First-principles data

| compound | case | functional | remark | mean electrostatic potential at layer 5's atoms minus layer 4's (from the bottom) [mV] | electron transfer upward from layer 4 to layer 5 [×10¹² cm⁻²] | mean electrostatic potential at layer 6's atoms minus layer 5's (from the bottom) [mV] | electron transfer upward from layer 5 to layer 6 [×10¹² cm⁻²] |
|---|---|---|---|---|---|---|---|
| 6-layer WSe2 multilayer stacked AbA BcB CaC AbA CaC AbA from the bottom up | sites lettered from the bottom, anions in capitals | r²SCAN+rVV10 | not checked against measurements | 46.5 | -1.50 | -53.9 | 1.51 |